Simulation summary

r2SCAN + one-dimensional multiphonon theory with HSE06 coupling gives Mg on Hf's site in HfZrO4 [Pc] (net spin 1 μB at charge +1 and 0 μB at charge 0, in a metastable form at charge 0) (remark: the same atoms are lower as another defect; the host also self-traps holes; from an extrapolated curve; such values missed their lab check badly, and real capture can be far faster) a direct NMP hole capture cross section, 300 K, charge state 0 of 9.5e-18 cm². HSE06 ΔSCF on r2SCAN geometries gives an O atom (neighbours Zn at 1.93 Å (which has 4 O), Zn at 2.00 Å (4 O), Zn at 2.07 Å (3 O), In at 2.10 Å (5 O); 2.45 Å from the defect) at an O vacancy holding one H (charge +1; as H on metal; the missing O was bonded to 3 In and 1 Zn; nearest metals Zn at 2.0 Å, In at 2.1 Å, In at 2.2 Å, In at 2.7 Å and Zn at 2.8 Å) in amorphous oxide of In and Zn in the atomic ratio 1:3 (remark: not checked against measurements; a learned potential made the glass; without the cell's charged background, about 0.2 eV higher per unit of positive charge) an O 1s XPS binding energy shift vs. the mean over O atoms in the defect-free film of 0.53 eV. ωB97M-V//ωB97X-D3(BJ) predicts that the gas-phase dissociative electron attachment e⁻ + Si(OEt)3 → Si(OEt)2⁻ + OEt (remark: not checked against measurements; a structure keeps a stray imaginary mode) has a 0 K thermochemical threshold energy of 2.91 eV. scalar-relativistic r2SCAN gives the magnesium–cobalt neutral-atom pair in isolation (lowest electronic state found, unrestricted calculation) a ⟨S**2⟩ at r = 1.6 Å of 1.29, a ⟨S**2⟩ at r = 1.8 Å of 3.81, a ⟨S**2⟩ at r = 2 Å of 3.82 and a ⟨S**2⟩ at r = 2.2 Å of 3.83. DFT (r2SCAN) predicts that the point defect O_{i} in wurtzite gallium nitride (charge 0, Cs symmetry, local vibrational mode: the 3rd highest of 3, in a phonon gap) has a fractional contribution to the kinetic energy of the mode from one nitrogen atom located 1.46 Å from the defect oxygen of 0.43, a proportion of the vibrational mode's kinetic energy localised on the oxygen of the defect of 0.32, a kinetic energy fraction of the mode localized on a Ga neighbor at 1.82 Å from the defect O of 0.05, a fraction of the mode's kinetic energy on a nearby Ga atom (larger contribution of 2 such atoms) of 0.04, a modal KE fraction (nearby Ga, lower value of 2) of 0.04 and an angle between the c axis and the displacement of the defect O atom of 65 °. PBEsol ΔSCF on r2SCAN+rVV10 geometries predicts that a surface Si atom (bonded to 3 Si, and to O of the adsorbate; 0.4 Å below the adsorbate-free surface's top heavy atom) beside intact adsorbed CO2 on clean Si(100)-p(2×2) surface with asymmetric dimers (coverage = 0.85/nm2) has an E_B(Si 2p3/2) (adsorbate-free surface E_vac = 0, calibrated to one experimental line) of 104.77 eV and a ΔE_B(Si 2p3/2) relative to the substrate line of 0.43 eV. RPBE//rev-vdW-DF2 predicts that the reaction Mo(C6H6)2(g) + 4 O3(g) → Mo(s) + C6H6(g) + 6 CO2(g) + 3 H2(g) (remark: this method missed its lab check, putting depositions too far uphill) has an electronic energy change of the reaction, ΔE of -30.99 eV, a Gibbs free energy of reaction at 200 °C and 1 bar partial pressure of each gas of -34.47 eV, a Gibbs free energy of reaction at 300 °C and 1 bar partial pressure of each gas of -35.13 eV and a Gibbs free energy of reaction at 400 °C and 1 bar partial pressure of each gas of -35.79 eV. r2SCAN+rVV10 with HSE06 band edges gives Ta on Ge's site in cristobalite-like GeSe2 [I-42d] (remark: spin-orbit coupling matters here, and is left out; less sure for a partly filled d or f shell; a charge may not be stable; this method missed its lab check) an acceptor ionization energy (0/-1) of 1.59 eV, an E_c − ε(0/-1) of 0.79 eV, an ε(-1/-2) − E_v of 1.81 eV and an E_c − ε(-1/-2) of 0.56 eV. r2SCAN with spin–orbit coupling gives anti-post-perovskite V3PN (remark: not checked against measurements) a ballistic conductance per unit area across the (001) plane of 0.699 ×10¹⁵ S/m², a ballistic conductance per unit area across the (100) plane of 0.716 ×10¹⁵ S/m², a ballistic conductance per unit area across the (010) plane of 0.509 ×10¹⁵ S/m², a ballistic conductance per unit area across the (110) plane of 0.693 ×10¹⁵ S/m², a ballistic conductance per unit area across the (101) plane of 0.722 ×10¹⁵ S/m² and a ballistic conductance per unit area across the (011) plane of 0.642 ×10¹⁵ S/m². r2SCAN+rVV10 gives t-ZrO2 (space group P42/nmc) with 6.25% Ge on cation sites and 3.12% uncompensated V_O per O site (unstressed, disorder represented by a single Zr30Ge2O62 quasirandom cell) (remark: this method missed its lab check) a total energy difference with respect to the polar Pca2_1 polymorph of -16.0 meV per formula unit. DLPNO-CCSD(T)/CBS//B3LYP-D4 plus ωB97M-V/SMD solvation gives aqueous Si-N bond scission in Si(NH2)2F-NH2 (a cluster representing silicon nitride) by HF in the presence of H3O⁺ (1 M pre-complexed etchant, +3 explicit H2O, associative route) (remark: this method missed its lab check) a ΔG for forming the fourth intermediate, an adduct, from the isolated reactants at 25 °C of -118.0 kJ/mol, a Gibbs energy ΔG of transition state 3 (involving 3 hydrogen transfers) at 25 °C referenced to the reactants at infinite separation of -99.5 kJ/mol, a ΔG for forming the fifth intermediate, an adduct, from the separate reactants at 25 °C of -188.0 kJ/mol, a relative Gibbs energy of TS4 (Si-N bond breaking, 25 °C, separated reactants set to zero) of -136.6 kJ/mol and a Gibbs free energy change from the separated reactants to the product complex at 25 °C of -202.5 kJ/mol. hybrid DFT (HSE06) gives the point defect Cu_{Si} in zincblende SiGe (an ordered alloy, charge -2, spin 1/2, about Cs symmetry, nucleus: Ge with 1 Cu at 2.32 Å and 3 Si at 2.37 to 2.42 Å, 3.72 Å from the atom with the most spin, mean of 2 alike) (remark: the isotropic part lacks core polarization) a ⁷³Ge isotropic HF parameter a of -26.9 MHz and an anisotropic ⁷³Ge hyperfine coupling constant b (A∥ = a + 2b) of -3.09 MHz.